Simulation summary

With r2SCAN meta-GGA, we obtain for KGa (Pnma) a potassium 3p occupation number per atom of 6.0, an E_F-referenced center of mass of the occupied K 3p partial DOS of -15.54 eV, a gallium 4s occupation number per atom of 1.2, an E_F-referenced center of mass of the occupied Ga 4s partial DOS of -6.26 eV, a gallium 4p occupation number per atom of 2.5 and an E_F-referenced center of mass of the occupied Ga 4p partial DOS of -1.86 eV.
With r2SCAN+rVV10, we obtain for Ba6N3H2Cl (P-3m1) a chlorine 3p occupation number per atom of 5.7 and a centre of gravity of the occupied Cl 3p states with respect to the top of the valence band of -4.65 eV.
Calculations on Eu2 Mg1 O6 Re1 (P2_1/c) with r2SCAN meta-GGA yield a europium 5d occupation number per atom of 1.0, an E_F-referenced center of mass of the occupied Eu 5d partial DOS of -5.11 eV, a europium 4f occupation number per atom of 6.6, an E_F-referenced center of mass of the occupied Eu 4f partial DOS of -0.53 eV, a rhenium 5d occupation number per atom of 4.3 and an E_F-referenced center of mass of the occupied Re 5d partial DOS of -5.31 eV.
With r2SCAN+rVV10, we obtain for Br6 In1 K1 Zr1 (P-31c) a bromine 4p occupation number per atom of 5.4 and a centre of gravity of the occupied Br 4p states with respect to the top of the valence band of -2.36 eV.
Calculations on Br6 In3 Na1 Tl2 (C2/m) with r2SCAN+rVV10 yield a thallium 6s occupation number per atom of 1.9, a centre of gravity of the occupied Tl 6s states with respect to the top of the valence band of -4.24 eV, a thallium 6p occupation number per atom of 0.9, an indium 5s occupation number per atom of 1.9, a centre of gravity of the occupied In 5s states with respect to the top of the valence band of -2.54 eV and an indium 5p occupation number per atom of 0.9.
With r2SCAN meta-GGA, we obtain for Cu1 S2 Sc1 (P2/m) a copper 3d occupation number per atom of 9.7, a centre of gravity of the occupied Cu 3d states with respect to the top of the valence band of -2.19 eV, a scandium 3d occupation number per atom of 1.7, a sulfur 3p occupation number per atom of 4.9 and a centre of gravity of the occupied S 3p states with respect to the top of the valence band of -3.65 eV.
With r2SCAN meta-GGA, we obtain for YGa2 (Imma) an yttrium 4d occupation number per atom of 2.1, an E_F-referenced center of mass of the occupied Y 4d partial DOS of -2.11 eV, a gallium 4s occupation number per atom of 1.0, an E_F-referenced center of mass of the occupied Ga 4s partial DOS of -6.79 eV, a gallium 4p occupation number per atom of 2.2 and an E_F-referenced center of mass of the occupied Ga 4p partial DOS of -3.08 eV.
With r2SCAN meta-GGA, we obtain for Fe1 Ge1 La4 (P-1) a lanthanum 5d occupation number per atom of 2.3, an E_F-referenced center of mass of the occupied La 5d partial DOS of -1.38 eV, a lanthanum 4f occupation number per atom of 0.1, an E_F-referenced center of mass of the occupied La 4f partial DOS of -1.06 eV, an iron 3d occupation number per atom of 6.7 and an E_F-referenced center of mass of the occupied Fe 3d partial DOS of -2.21 eV.
Calculations on Ga2 Si2 Sr1 (I4/mmm) with r2SCAN meta-GGA yield a gallium 4s occupation number per atom of 1.3, an E_F-referenced center of mass of the occupied Ga 4s partial DOS of -6.30 eV, a gallium 4p occupation number per atom of 2.2, an E_F-referenced center of mass of the occupied Ga 4p partial DOS of -4.07 eV, a silicon 3p occupation number per atom of 3.0 and an E_F-referenced center of mass of the occupied Si 3p partial DOS of -4.01 eV.
Calculations on C2 Ni1 Y1 (Amm2) with r2SCAN meta-GGA yield an yttrium 4d occupation number per atom of 2.0, an E_F-referenced center of mass of the occupied Y 4d partial DOS of -4.05 eV, a nickel 3d occupation number per atom of 8.7, an E_F-referenced center of mass of the occupied Ni 3d partial DOS of -2.90 eV, a carbon 2p occupation number per atom of 3.3 and an E_F-referenced center of mass of the occupied C 2p partial DOS of -5.67 eV.
Calculations on NaLa2InSe4 (P2/m) with r2SCAN+rVV10 yield a lanthanum 5d occupation number per atom of 1.7, a lanthanum 4f occupation number per atom of 0.2, a centre of gravity of the occupied La 4f states with respect to the top of the valence band of -2.32 eV, an indium 5s occupation number per atom of 1.9, a centre of gravity of the occupied In 5s states with respect to the top of the valence band of -3.20 eV and an indium 5p occupation number per atom of 1.0.
Calculations on Al3 Co1 Mn2 (P4/mmm) with r2SCAN meta-GGA yield a manganese 3d occupation number per atom of 5.8, an E_F-referenced center of mass of the occupied Mn 3d partial DOS of -2.34 eV, a cobalt 3d occupation number per atom of 8.1, an E_F-referenced center of mass of the occupied Co 3d partial DOS of -1.90 eV, an aluminum 3p occupation number per atom of 2.4 and an E_F-referenced center of mass of the occupied Al 3p partial DOS of -3.94 eV.
Calculations on Mn3 Pt12 Si1 (P4/mmm) with r2SCAN meta-GGA yield a manganese 3d occupation number per atom of 5.5, an E_F-referenced center of mass of the occupied Mn 3d partial DOS of -2.89 eV, a platinum 5d occupation number per atom of 9.0, an E_F-referenced center of mass of the occupied Pt 5d partial DOS of -3.56 eV, a silicon 3p occupation number per atom of 2.6 and an E_F-referenced center of mass of the occupied Si 3p partial DOS of -5.64 eV.
With r2SCAN meta-GGA, we obtain for B2 Mg1 Ru2 (P4/mbm) a ruthenium 4d occupation number per atom of 7.4, an E_F-referenced center of mass of the occupied Ru 4d partial DOS of -3.37 eV, a boron 2p occupation number per atom of 2.5 and an E_F-referenced center of mass of the occupied B 2p partial DOS of -4.94 eV.
Calculations on Pr2(C2O4)3·6H2O (P2_1/c) with r2SCAN+rVV10 yield a praseodymium 5d occupation number per atom of 1.1, a centre of gravity of the occupied Pr 5d states with respect to the top of the valence band of -3.64 eV, a hydrogen 1s occupation number per atom of 0.4, a centre of gravity of the occupied H 1s states with respect to the top of the valence band of -6.61 eV, a carbon 2p occupation number per atom of 1.9 and a centre of gravity of the occupied C 2p states with respect to the top of the valence band of -6.16 eV.
With r2SCAN+rVV10, we obtain for C12H14N2O5 (P-1) a carbon 2p occupation number per atom of 2.6, a centre of gravity of the occupied C 2p states with respect to the top of the valence band of -5.22 eV, a hydrogen 1s occupation number per atom of 0.6, a centre of gravity of the occupied H 1s states with respect to the top of the valence band of -5.69 eV, an oxygen 2p occupation number per atom of 4.8 and a centre of gravity of the occupied O 2p states with respect to the top of the valence band of -3.36 eV.